First-principles data

At the DFT-PBEsol level, HfBe5 (P6/mmm) (r2SCAN structure) shows a (ρ₀λ)_a, constant mean free path of 17.5 ×10⁻¹⁶ Ω m², a (ρ₀λ)_c, constant mean free path of 21.0 ×10⁻¹⁶ Ω m² and a product of bulk resistivity and electron mean free path ρ0λ (constant λ, conductivity averaged over directions) of 18.5 ×10⁻¹⁶ Ω m².
At the scalar-relativistic CCSD(T) level, a free pair of neutral sulfur and molybdenum atoms (lowest electronic state found, head-on collision, vs. center-of-mass energy) (remark: not checked against measurements; less sure, as one determinant describes the pair poorly) shows a r_min at 1 eV of 1.665 Å and a r_min at 3 eV of 1.604 Å.
At the PBEsol ΔSCF on r2SCAN+rVV10 geometries level, a Nb atom (bonded to H and 5 Cl) of intact adsorbed NbCl5 on Si(100)-(2×1), with one H on each dimer atom (coverage 0.85 per nm²) (remark: not checked against measurements; less sure, as electrons probably drifted into a level that the hole pulls down; less sure for a transition metal in a compound) shows a Nb 3d5/2 binding energy shift relative to Nb bonded to 5 Cl in gas-phase NbCl5 of -2.44 eV.
According to transition-state theory with Eckart tunneling on CCSD(T)//ωB97X-D3(BJ), the gas-phase ligand-exchange reaction AlF3 + SiH2I2 → AlF2I + SiH2FI (remark: not checked against measurements; overstated, as the saddle lies below the reactants; its basis overbinds saddles with such heavy atoms, so the barrier is probably too low) has a log10 rate constant (cm3 molecule-1 s-1, 100 °C, high-P limit) of -14.9, a log10 rate constant (cm3 molecule-1 s-1, 200 °C, high-P limit) of -14.8, a log10 rate constant (cm3 molecule-1 s-1, 300 °C, high-P limit) of -14.7 and a log10 rate constant (cm3 molecule-1 s-1, 400 °C, high-P limit) of -14.6.
At the r2SCAN+rVV10 level, (cyclopentadienyl)tris(dimethylamido)hafnium adsorbed on a full inhibitor layer of methanesulfonic acid (bound by MeSO3H + NH2* → CH3SO3* + NH3; 3.4 per nm²), less one molecule per cell, on a-Si3N4 with 4.3 NH2/nm² and 4.3 NH/nm² (cell footprint 1.16 nm²) (remark: one patch of a glass that a learned potential made; the slab has a lower form) shows a d(C_ads–H_surf), shortest of 2.38 Å, a height of the precursor's Hf relative to the undisturbed layer's topmost non-H atom of 1.5 Å and a Bader charge of the adsorbate of 0.04 e.
At the hybrid DFT (HSE06) level, Ta,N-codoped polar orthorhombic HfO2 (Pca2₁) with Ta on 12.5% of cation sites and N on 6.25% of anion sites (σ = 0, single SQS configuration, Hf28Ta4O60N4) (remark: not checked against measurements) shows a one third of the trace of the optical dielectric tensor of 4.72.
At the ωB97M-V//ωB97X-D3(BJ) level, gaseous RuOI (name: iodooxoruthenium) shows a contribution of ruthenium 4d atomic orbitals to the molecular orbital holding the excess electron in the relaxed anion of 39 %, a contribution of ruthenium 5s atomic orbitals to the molecular orbital holding the excess electron in the relaxed anion of 35 %, a contribution of oxygen 2p atomic orbitals to the molecular orbital holding the excess electron in the relaxed anion of 22 % and an rms radius of the anion orbital holding the extra electron after geometry relaxation of 1.6 Å.
According to transition-state theory on r2SCAN+rVV10, the reaction [C4H10O3P]* + Ru(chd)(CO)3 → [C4H10O3P]Ru(chd)(CO)2* + CO (Ru(chd)(CO)3 = tricarbonyl(1,3-cyclohexadiene)ruthenium) at a full inhibitor layer of butylphosphonic acid (bound by BuPO3H2 + OH* → PC4H10O3* + H2O; 3.4 per nm²) on amorphous SiO2 surface bearing 4.1 OH groups per nm² (lateral cell area 1.45 nm², under 10 Pa of gas) (remark: not checked against measurements; from a constrained structure, not a true saddle; one patch of a glass that a learned potential made; the slab has a lower form; with estimated vibrations) has an activation energy of the reaction from the adsorbed state, from the local Arrhenius slope at 250 °C of 1.73 eV, a log10 of the attempt frequency for reaction from the adsorbed state in s⁻¹ at 250 °C of 13.9, a log10 of the rate constant from the adsorbed state in s⁻¹ at 250 °C of -2.7, a base-10 logarithm of the reverse rate coefficient in s⁻¹ at 250 °C of 9.9 and a log10 of the reaction probability at 250 °C of -15.5.
At the hybrid DFT (HSE06) level, Sn-substitutional Al in freestanding ML 1T-SnSe2 (remark: such values missed their lab check) shows a transition level ε(+/-) measured from the VBM of 0.70 eV, a transition level ε(+/-) measured down from the CBM of 0.82 eV and a (+1/-1) transition level referenced to vacuum of -5.88 eV.
At the r2SCAN+rVV10//rev-vdW-DF2 level, the reaction ScBr* → Sc* + Br* on Al/Sc-terminated Al3Sc(111) precovered with 12.1 N per nm² (1.16 nm² cell) (remark: this method puts whole depositions too far uphill; the surface itself rearranges; the layer rearranges into a higher form than its reference, and a lower one may exist; the layer rearranges into a lower form than its reference; an adsorbed state may be short-lived; the layer has a lower arrangement that the search missed; may include a further rebuilding of the surface) shows a ΔEr (each adsorbed species calculated separately) of 0.30 eV.
At the DFT (r2SCAN) level, fcc Rh(100) with 7.8 nm⁻² of N, randomly deposited and then annealed (mean over 2 configurations, 116 Å² surface unit cell) (remark: not checked against measurements) shows a fraction of reflected electrons with conserved in-plane wavevector of 0.38 and a proportion of electrons scattered into another band on reflection of 0.44.
According to scalar-relativistic ωB97M-V, an isolated pair of neutral K and Cu atoms (lowest electronic state found, relative to the separate atoms) (remark: not checked against measurements) has an interaction energy at a separation of 0.5 Å of 1049.7 eV, an interaction energy at a separation of 0.6 Å of 557.2 eV, an interaction energy at a separation of 0.7 Å of 307.2 eV, an interaction energy at a separation of 0.8 Å of 180.8 eV, an interaction energy at a separation of 0.9 Å of 112.4 eV and an interaction energy at a separation of 1 Å of 71.99 eV.
According to PBEsol ΔSCF on r2SCAN+rVV10 geometries, an I atom (in H2ISi; bonded to Si; accepting an H bond from O) of the adsorbed product of the step O-H* + SiH2I2 → O-SiH2I* + HI on hydroxylated (0001) surface of α-Al2O3 with a bridging OH density of 15.3 nm⁻² (coverage 0.73 × 10¹⁴ cm⁻²) (remark: not checked against measurements; the product may have lower forms) has an I 3d5/2 binding energy shift relative to I bonded to Si in gas-phase SiH2I2 of -2.33 eV.
At the r2SCAN molecular dynamics level, one impact of a neutral 15 eV He atom on clean (100) surface of tungsten (normal incidence, impact parameters 1.46 and 1.59 Å to two top-layer W atoms, slab at 0 K, depth measured from the topmost host atom, positive inward) (remark: one trajectory, not a mean) shows a projectile depth after 0.5 fs of -3.17 Å, a projectile depth after 2.9 fs of -2.52 Å, a projectile depth after 5.4 fs of -1.87 Å, a projectile depth after 7.9 fs of -1.22 Å, a projectile depth after 10.5 fs of -0.58 Å and a projectile depth after 13.6 fs of 0.05 Å.
According to DFT (r2SCAN), a substitutional nitrogen impurity (N_O) in low-density (5.24 g cm⁻³) amorphous InGaZnO4 (O site originally coordinated by Zn (2.00 Å) and two In (2.04 and 2.05 Å)) (remark: a learned potential made the glass; not checked against measurements, and a related check on crystals missed; one site in one model) has an O-vacancy filling reaction energy vs. ½N2 (q_empty = 0, q_filled = -1, EF at CBM, favorable below zero) of 0.98 eV and an O-vacancy filling reaction energy vs. ½N2 (q_empty = +2, q_filled = -1, EF at CBM, favorable below zero) of 1.16 eV.
At the HSE06//r2SCAN+rVV10 level, the reaction OH(surface) + HCl(g) → Cl(surface) + H2O(g) on hydroxylated anatase TiO2(001) (4.7 terminal OH nm⁻²) after exchange of 1.6 OH nm⁻² for Cl (simulation cell with a 1.28 nm² cross-section parallel to the surface) (remark: not checked against measurements) shows an average reaction energy from zero to this coverage of -0.05 eV and an average reaction energy from 0.8 per nm² to this coverage of -0.02 eV.
At the ωB97M-V/C-PCM//B3LYP-D4 level, the aqueous reaction H2O + Al(OH)2(SbH2)(H2O) → Al(OH)3(H2O) + SbH3 (undissociated molecules at 1 mol/L in pure water, no explicit solvent) (remark: checked against only a few measurements) shows a Gibbs free energy of reaction at 25 °C of -84.8 kJ/mol.
At the DFT (LDA) level, Pca2₁ Hf0.5Zr0.5O2 with Gd on 6.25% and Ta on 6.25% of the cation sites (zero stress, single Hf14Zr14Gd2Ta2O64 SQS, homogeneous polarization switching via Pbcm, O ions crossing the cation planes) (remark: not checked against measurements) shows a polarisation switching barrier of 140.6 meV per formula unit, an energy of the polarization-reversed state with respect to the starting state, for a fixed dopant arrangement of 0.2 meV per formula unit and a Ps = ΔP/2 along the c axis of 66.7 μC/cm2.
At the RPBE + transition-state theory with r2SCAN vibrations level, V_TaV_Si in tetragonal ditantalum silicide (Ta2Si) (I4/mcm) (remark: the same calculation in r2SCAN missed its lab check on diffusion in compounds) shows a log10(D_defect,c / cm² s⁻¹) at 300 °C of -9.2.
According to r2SCAN+rVV10, one Co atom on free-standing graphene with a four-atom hole (one C and its three neighbours) whose 6 rim atoms each carry one H (where it lands) (remark: this method missed its lab check) has an out-of-plane distance from the centre plane of the sheet of 1.18 Å.
According to r2SCAN+rVV10, the 4-formula-unit SrTiO3 perovskite supercell with 3 Ba substituted for Sr (lowest arrangement found, (001) film at -2% biaxial strain, space group P4mm) (remark: not checked against measurements; for one orientation of the dopants) has a total-energy difference (strained minus stress-free cell) of 28.0 meV per formula unit and a mean of the two in-plane principal stresses (tension taken as positive) of -4.4 GPa.
According to DFT (r2SCAN), P substituting for Mo at the (114)[1-10] symmetric tilt grain boundary in C11b MoSi2 (substituting on the most compressed Mo site, one solute atom per 0.81 nm²) (remark: not checked against measurements) has an E_seg relative to a substitutional site in bulk MoSi2 (negative if bound) of -0.90 eV.
According to LAK on r2SCAN geometries, a Zn atom (bonded to 4 O; 3.45 Å from the defect) at an O vacancy holding one H (charge +1; as H on metal; the missing O was bonded to 2 In and 1 Ga; nearest metals Ga at 1.8 Å, In at 2.2 Å, In at 2.4 Å, Ga at 3.4 Å and Zn at 3.5 Å) in a-In–Ga–Zn–O with cation ratio In:Ga:Zn = 3:1:2 (remark: such values missed their lab check; a learned potential made the glass) has a C_Q (e²qQ/h) of ⁶⁷Zn of 10.9 MHz.
According to r2SCAN+rVV10, a vacuum-separated HfO2 (101) slab containing 8 cation planes and constructed from the non-centrosymmetric orthorhombic structure (space group Pca2_1) (P ∥ c, OH⁻(ads) on the P+ face and H⁺(ads) on the P− face, 1 of each per 36 Å² cell) (remark: not checked against measurements) has a surface stress along the 5.01 Å cell edge (tensile positive) of 0.45 N/m, a surface stress component perpendicular to the 5.01 Å axis (positive in tension) of 5.65 N/m and a magnitude of the surface stress fxy (x along the 5.01 Å cell edge) of 1.51 N/m.